Computed values

1. RhAsSe (space group P2_13): r²SCAN √⟨u²⟩ per Cartesian component for Rh at 0 K 0.031 Å, √⟨u²⟩ per Cartesian component for As at 0 K 0.035 Å, √⟨u²⟩ per Cartesian component for Se at 0 K 0.035 Å
2. GaCrWO6 (space group P42nm): r²SCAN+U √⟨u²⟩ per Cartesian component for Ga at 0 K 0.036 Å, √⟨u²⟩ per Cartesian component for Cr at 0 K 0.035 Å, √⟨u²⟩ per Cartesian component for W at 0 K 0.026 Å, √⟨u²⟩ per Cartesian component for O at 0 K 0.051 Å
3. La3AuGeSe7 (space group P63): r²SCAN+rVV10 √⟨u²⟩ per Cartesian component for La at 0 K 0.037 Å, √⟨u²⟩ per Cartesian component for Au at 0 K 0.038 Å, √⟨u²⟩ per Cartesian component for Ge at 0 K 0.041 Å, √⟨u²⟩ per Cartesian component for Se at 0 K 0.043 Å
4. ThHTeI (space group R3m): r²SCAN+rVV10 √⟨u²⟩ per Cartesian component for Th at 0 K 0.030 Å, √⟨u²⟩ per Cartesian component for H at 0 K 0.140 Å, √⟨u²⟩ per Cartesian component for Te at 0 K 0.038 Å, √⟨u²⟩ per Cartesian component for I at 0 K 0.041 Å
5. double perovskite Ca2FeSbO6: r²SCAN+U √⟨u²⟩ per Cartesian component for Ca at 0 K 0.048 Å, √⟨u²⟩ per Cartesian component for Fe at 0 K 0.038 Å, √⟨u²⟩ per Cartesian component for Sb at 0 K 0.028 Å, √⟨u²⟩ per Cartesian component for O at 0 K 0.056 Å
6. CuFe2Rh3S8 (space group R3m): r²SCAN √⟨u²⟩ per Cartesian component for Cu at 0 K 0.046 Å, √⟨u²⟩ per Cartesian component for Fe at 0 K 0.045 Å, √⟨u²⟩ per Cartesian component for Rh at 0 K 0.033 Å, √⟨u²⟩ per Cartesian component for S at 0 K 0.047 Å
7. LiAgGa2Te4 (space group I-4): r²SCAN+rVV10 √⟨u²⟩ per Cartesian component for Li at 0 K 0.095 Å, √⟨u²⟩ per Cartesian component for Ag at 0 K 0.053 Å, √⟨u²⟩ per Cartesian component for Ga at 0 K 0.047 Å, √⟨u²⟩ per Cartesian component for Te at 0 K 0.043 Å
8. MnSnTeO6 (space group P321): r²SCAN+U √⟨u²⟩ per Cartesian component for Mn at 0 K 0.043 Å, √⟨u²⟩ per Cartesian component for Sn at 0 K 0.030 Å, √⟨u²⟩ per Cartesian component for Te at 0 K 0.028 Å, √⟨u²⟩ per Cartesian component for O at 0 K 0.054 Å